Computed values

r²SCAN shifted to the HSE06 gap gives GdK$_{2}$F$_{5}$ in Pnma, orthorhombic a direct absorption onset at α = 1 μm⁻¹ of 9.30 eV, a calculated excess of the optical onset over the energy gap of 0.28 eV, a direct absorption onset at α = 10 μm⁻¹ of 9.77 eV, a direct-transition absorption coefficient α(589 nm) of 0.00 per μm and an ideal solar cell efficiency for a 0.5 μm thick absorber with direct absorption only of 0.0 %.